crystal; symmetry; method; remark; mixing enthalpy with respect to P21/m HfSe3 and P21/m ZrSe3 [meV/atom]
Hf1 Se6 Zr1; P-1, triclinic; PET-MAD-S 1.6 (machine-learned potential); doubtful: it includes the strain energy of another functional's geometry; -2.275